Computed values

r2SCAN+rVV10 gives a Cr-on-Mo substitution in 2H-MoTe₂ (P6₃/mmc) (remark: this charge state isn't settled) a local moment on the Cr atom (charge -1, in its PAW sphere) of 2.35 μB.